Simulation summary

At the HSE06 level, LaIrP (space group P63/mmc) (remark: doubtful: it includes the strain energy of another functional's geometry) shows an energy of formation of -1.3 eV/atom. According to r2SCAN, ordered ZnS$_{0.25}$Se$_{0.5}$Te$_{0.25}$ (space group Amm2, orthorhombic) has a calculated smallest direct gap of 1.121 eV. According to HSE06, In$_3$P$_2$Sb (space group Imm2, orthorhombic) has a calculated smallest direct gap of 0.605 eV and a hole mass (harmonic mean over directions) of 0.116 m_e. According to optB88-vdW, PdPt$_3$Te$_4$ (space group C2/m, monoclinic) has a density of states within about 0.2 eV of the Fermi level of 0.547 states/eV per atom. At the GW (G0W0 from PBE) level, marshite (CuI) (under an applied pressure of 0.5 GPa) shows a calculated smallest direct gap of 2.178 eV. Experimentally, CuI (F-43m) at ambient pressure has a band gap of 2.95 eV (298 K). At the PBEsol+DMFT level, Sc$_3$Ni$_2$Hg (space group P4/mmm, tetragonal) shows a calculated band gap of 0.0 eV. At the PET-OMAD-S (machine-learned potential) level, Sn$_7$Se$_2$Te$_5$ (space group C2/m, monoclinic) ([100], [010] shear strain component = +4.5%) shows an energy relative to the unstrained cell of 9.423 meV/atom and a shear stress of 2.258 GPa. According to PBEsol, MgHfIrTl (space group F-43m, cubic) (same cell size and shape as MgHfIrAl) has a lowest optical phonon at the zone centre (negative if imaginary) of 149.6 cm⁻¹ and a birefringence (extraordinary less ordinary index) of 0.000. According to r2SCAN, ordered Sc$_{0.4}$In$_{0.2}$Ga$_{0.4}$N (space group C2/m, monoclinic) has a mean electronic relative permittivity of 8.179 and a long-wavelength refractive index (mean over directions) of 2.860. At the HSE06 level, ordered In$_{0.2}$Ga$_{0.8}$P (space group I-4, tetragonal) shows a calculated band gap of 2.3 eV. According to r2SCAN, RbSrIrH$_6$ (space group F-43m, cubic) has a lowest optical phonon at the zone centre (negative if imaginary) of 94.73 cm⁻¹, a mean electronic relative permittivity of 3.299, a long-wavelength refractive index (mean over directions) of 1.816 and a birefringence (extraordinary less ordinary index) of 0.000. According to WC, ScHfS (space group P4/nmm, tetragonal) (remark: doubtful: it includes the strain energy of another functional's geometry) has an energy of formation of -1.3 eV/atom. At the HSE06 level, ordered AcLuTe$_{0.5}$S$_{2.5}$ (space group Amm2, orthorhombic) shows a volume of 26 Å³/atom. At the HSE06 level, wurtzite AlAs (space group P6$_3$mc, hexagonal) (under an applied pressure of 1 GPa) shows a calculated smallest direct gap of 2.588 eV. Measurements on AlAs (zincblende, F-43m) at ambient pressure find a smallest direct gap of 3.03 eV (300 K, excitonic gap, high impurity content, photoluminescence). At the PBEsol level, ordered La$_2$Se$_{0.75}$S$_{2.25}$ (space group Pm, monoclinic) shows an energy of formation of -2.2 eV/atom. At the MACE-MPA-0+D3(BJ) (machine-learned potential) level, H2HgNCl (space group Pmma) (+1% uniaxial strain along [010]) shows an energy relative to the unstrained cell of 0.120 meV/atom and a uniaxial stress, positive in tension of 0.246 GPa.